Calculated properties

With HSE06, we obtain for Zn2Cd2Mg2Se3S3 (P1, No. 1) a harmonic mean of the directional hole effective masses of 0.426 mₑ, a GH of 21.71 GPa, an E_VRH of 57.94 GPa, a maximum zone-centre vibrational frequency of the computational cell of 345.0 cm-1, a ΔH_mix relative to MgCdZnSe3 (Cm) and MgCdZnS3 (Cm) of 2.005 meV/atom and a Poisson's ratio (Hill) of 0.334.
Calculations on CsHSe (Ama2, No. 40) with LDA (remark: doubtful) yield a harmonic mean of the directional hole effective masses of 0.901 mₑ.
With WC, we obtain for MgCd3SeTe3 (Cm) a harmonic mean of the directional hole effective masses of 0.232 mₑ.
With r2SCAN, we obtain for Sn2Be2PAs3 (C2, No. 5) a harmonic mean of the directional hole effective masses of 0.190 mₑ.
With PBEsol, we obtain for ScNbO4 (I41/amd) a harmonic mean of the directional hole effective masses of 1.361 mₑ.
Calculations on the calcium titanium vanadium oxide CaTiV2O8 (I-4m2, No. 119) with PBEsol yield a harmonic mean of the directional hole effective masses of 5.723 mₑ, a GH of 40.97 GPa, an E_VRH of 112.4 GPa, a c11 of 241.9 GPa and a c12 of 70.62 GPa.
Calculations on BaSe3 (Pc) with MS-PBEl (remark: doubtful: it relaxed to a cell whose proportions differ from the given one's by over 8%) yield a harmonic mean of the directional hole effective masses of 0.920 mₑ.
With PBEsol+D3, we obtain for BaSeI (Immm, No. 71) (remark: doubtful) a harmonic mean of the directional hole effective masses of 2.098 mₑ.
Calculations on the lead aluminum tantalum oxide Pb2AlTaO6 (Fm-3m, No. 225) with r2SCAN+rVV10 yield a harmonic mean of the directional hole effective masses of 0.454 mₑ.
With r2SCAN+D3(BJ), we obtain for the beryllium lithium vanadium oxide BeLiVO4 (I-4, No. 82) (remark: doubtful) a harmonic mean of the directional hole effective masses of 5.265 mₑ.
With vdW-DF3-opt2, we obtain for the rubidium potassium zinc arsenide RbKZn2As2 (P-3m1, No. 164) (remark: doubtful: the gap is so narrow that the bands may be inverted) a harmonic mean of the directional hole effective masses of 0.049 mₑ.
Calculations on Zn4MgSe4Te (Imm2, No. 44) with TM yield a harmonic mean of the directional hole effective masses of 0.663 mₑ.
Calculations on B4P2AsSb (R3m, No. 160) with vdW-DF2 yield a harmonic mean of the directional hole effective masses of 0.320 mₑ.
With r2SCAN, we obtain for Li4Br2IClF4 (Amm2, No. 38) (remark: doubtful) a harmonic mean of the directional hole effective masses of 1.057 mₑ.
Calculations on the gallium sulfide Ga2S5 (C2/m, No. 12) with r2SCAN+D3(BJ) (remark: doubtful) yield a harmonic mean of the directional hole effective masses of 0.906 mₑ.
Calculations on ZnMgTlBO3Br2 (R3, No. 146) with vdW-DF-cx yield a harmonic mean of the directional hole effective masses of 2.458 mₑ.
With r2SCAN+D4, we obtain for BiLaNa2Se2S2 (P2/m, No. 10) a harmonic mean of the directional hole effective masses of 0.525 mₑ.
With r2SCAN, we obtain for the lanthanum indium selenide LaInSe3 (Pnma, No. 62) a harmonic mean of the directional hole effective masses of 0.436 mₑ.
With mBJ, we obtain for the gold copper vanadium selenide AuCu2VSe4 (P-42m, No. 111) a harmonic mean of the directional hole effective masses of 0.616 mₑ.
Calculations on MgGeSbAsO8 (Cm, No. 8) with r2SCAN+rVV10 (remark: doubtful) yield a harmonic mean of the directional hole effective masses of 1.627 mₑ.
With SCAN, we obtain for ordered PbS0.2Se0.8 (I4/mmm, No. 139) a harmonic mean of the directional hole effective masses of 0.128 mₑ.
Calculations on CaBeSbH (P3m1) with LDA yield a harmonic mean of the directional hole effective masses of 0.798 mₑ.
With PBEsol, we obtain for Al3In2P4Sb (R3m, No. 160) a harmonic mean of the directional hole effective masses of 0.263 mₑ, a GH of 35.66 GPa, an E_VRH of 91.40 GPa, a c11 of 123.5 GPa and a c12 of 45.40 GPa.
With HISS, we obtain for In3PAsSb (P3m1, No. 156) (remark: doubtful: the gap is so narrow that the bands may be inverted) a harmonic mean of the directional hole effective masses of 0.129 mₑ.
Calculations on FrCsAgAlCl6 (F-43m) with r2SCAN (remark: doubtful) yield a harmonic mean of the directional hole effective masses of 1.341 mₑ.
Calculations on the barium strontium magnesium nitride BaSr2Mg6N6 (P-31m, No. 162) with mBEEF yield a harmonic mean of the directional hole effective masses of 0.582 mₑ and a ΔH_mix relative to SrMg2N2 (P-3m1) and BaMg2N2 (P-3m1) of 9.954 meV/atom.
With WC, we obtain for the lanthanum indium fluoride LaInF6 (Fm-3m, No. 225) a harmonic mean of the directional hole effective masses of 1.403 mₑ, a GH of 26.02 GPa, an E_VRH of 69.92 GPa, a c11 of 188.2 GPa and a c12 of 17.60 GPa.
With r2SCAN+D3(BJ), we obtain for Ti2ZrS3H3Br3 (Cm, No. 8) a harmonic mean of the directional hole effective masses of 1.207 mₑ, a maximum zone-centre vibrational frequency of the computational cell of 1316 cm-1 and a ΔH_mix relative to ZrSHBr (R3m) and TiSHBr (R3m) of 13.62 meV/atom.
With r2SCAN+rVV10, we obtain for ThSe2Cl2 (C2/m, No. 12) (remark: doubtful) a harmonic mean of the directional hole effective masses of 1.175 mₑ.
With PBEsol+D3(BJ), we obtain for the calcium zinc oxide CaZn3O4 (Amm2, No. 38) (remark: doubtful) a harmonic mean of the directional hole effective masses of 0.767 mₑ.
With LMBJ, we obtain for the strontium calcium magnesium nitride SrCa2Mg6N6 (P-31m, No. 162) a harmonic mean of the directional hole effective masses of 0.754 mₑ.
With PBEsol, we obtain for ZnCdMg2Te3Se (Pmm2, No. 25) a harmonic mean of the directional hole effective masses of 0.557 mₑ, a GH of 14.92 GPa, an E_VRH of 40.03 GPa, a maximum zone-centre vibrational frequency of the computational cell of 279.1 cm-1, a ΔH_mix relative to Mg2CdZnTe4 (Pmm2) and Mg2CdZnSe4 (Pmm2) of 14.58 meV/atom and a Poisson's ratio (Hill) of 0.342.